Simulation summary

PBEsol run on CsCl-type CsAu in Pm-3m finished: hole conductivity effective mass (directional harmonic mean) = 0.138 m_0
PBE run on phenacite-type trigermanium tetranitride, under biaxial strain of -1.5% in the (0001) plane, other dimensions fixed (remark: doubtful) finished: hole conductivity effective mass (directional harmonic mean) = 1.714 m_0
r²SCAN+D3(BJ)-ATM run on HgSrPI in Pmm2, no. 25 (remark: doubtful) finished: hole conductivity effective mass (directional harmonic mean) = 0.688 m_0
mBJ run on ScInGa2O6 (scandium indium gallium oxide) in R3, no. 146 (remark: doubtful) finished: hole conductivity effective mass (directional harmonic mean) = 2.198 m_0
GFN1-xTB (tight binding) run on GeTi3O8 in P312, no. 149, uniaxially strained by -3% along [0001] finished: hole conductivity effective mass (directional harmonic mean) = 2.326 m_0, energy relative to the unstrained structure = 4.433 meV per atom, uniaxial stress σ (positive in tension) = -2.240 GPa
r²SCAN+rVV10 run on open-framework elemental silicon (Si24) in Cmcm, no. 63, under biaxial strain of +3% in the (100) plane, other dimensions fixed finished: hole conductivity effective mass (directional harmonic mean) = 0.294 m_0, energy relative to the unstrained structure = 25.81 meV per atom, ⟨σ∥⟩ (tension positive) = 5.937 GPa [lab value: unstrained Si (Fd-3m): hole mass = 0.49 m_e (300 K)]
PBE run on GeSnSe4, sheet, +0.8% biaxial strain in its plane finished: hole conductivity effective mass (directional harmonic mean) = 0.387 m_0, energy relative to the unstrained structure = 1.245 meV per atom, mean in-plane 2D stress (positive = tensile) = 0.630 N/m
PBEsol run on KNaCl2 in P-3m1, -0.75% biaxial strain in the (0001) plane finished: hole conductivity effective mass (directional harmonic mean) = 1.449 m_0
PBE+D3(BJ) run on ordered GaTe0.25Se0.75 in P3m1, no. 156, uniaxially strained by +0.75% along [1-100] finished: hole conductivity effective mass (directional harmonic mean) = 0.137 m_0, energy relative to the unstrained structure = 0.307 meV per atom, uniaxial stress σ (positive in tension) = 0.579 GPa
GFN1-xTB (tight binding) run on 8H-carborundum, biaxial ε∥ = +0.8%, (10-10) plane finished: hole conductivity effective mass (directional harmonic mean) = 0.949 m_0 [lab value: unstrained SiC (alpha, wurtzite, P63mc): hole mass = 1 m_e (300 K)]
PBE+D3(BJ) run on ordered Ge1.5Si1.5N4 in P-6, no. 174, uniaxially strained by +2% along [0001] finished: hole conductivity effective mass (directional harmonic mean) = 1.179 m_0
PBEsol run on InGa4AlP6 (indium gallium aluminum phosphide) in R3, no. 146 finished: hole conductivity effective mass (directional harmonic mean) = 0.272 m_0, Voigt–Reuss–Hill shear modulus = 46.24 GPa, polycrystalline Young's modulus (Hill) = 116.6 GPa, elastic modulus C11 = 148.2 GPa, elastic modulus C12 = 53.73 GPa
LDA run on WO3 (tungstia) in P4/nmm, no. 129, biaxial ε∥ = -0.75%, (001) plane (remark: doubtful) finished: hole conductivity effective mass (directional harmonic mean) = 1.660 m_0
RPBE run on Al3AsSb2 in Cm finished: hole conductivity effective mass (directional harmonic mean) = 0.202 m_0
WC run on ordered Hf0.25Zr0.5Ti0.25O2 in I-4, no. 82 finished: hole conductivity effective mass (directional harmonic mean) = 1.549 m_0
PBEsol run on ordered LiTa0.5Nb0.5O3 in C2, no. 5, ε = +2% along [010], all other strain components zero finished: hole conductivity effective mass (directional harmonic mean) = 1.488 m_0, energy relative to the unstrained structure = 2.792 meV per atom, uniaxial stress σ (positive in tension) = 4.188 GPa
PBEsol run on Ge2ZrSiO6 in Pmm2 finished: hole conductivity effective mass (directional harmonic mean) = 0.579 m_0
r2SCAN run on TaLi2PO6 in R-3, no. 148 finished: hole conductivity effective mass (directional harmonic mean) = 2.706 m_0
optB86b-vdW run on InB7N8 in Cmm2, no. 35, external pressure of 8 GPa (remark: doubtful) finished: hole conductivity effective mass (directional harmonic mean) = 0.712 m_0
LAK run on NaLaTi2O6 (sodium lanthanum titanate) in P4/mmm, no. 123, lattice parameters set to NaLaZr2O6 values (remark: doubtful) finished: hole conductivity effective mass (directional harmonic mean) = 1.411 m_0
LDA run on GaScAl2O6 (gallium scandium aluminum oxide) in R3, no. 146, under biaxial strain of -2.25% in the (0001) plane, other dimensions fixed finished: hole conductivity effective mass (directional harmonic mean) = 1.554 m_0
LDA run on ordered W0.5Mo0.5Te2 in P-6m2, no. 187 (remark: doubtful) finished: hole conductivity effective mass (directional harmonic mean) = 1.442 m_0
vdW-DF2 run on HgK2F2Cl2 in I4/mmm, no. 139 finished: hole conductivity effective mass (directional harmonic mean) = 0.722 m_0
optB88-vdW run on ordered ScGa0.5Al0.5S3 in Cm, no. 8 finished: hole conductivity effective mass (directional harmonic mean) = 1.629 m_0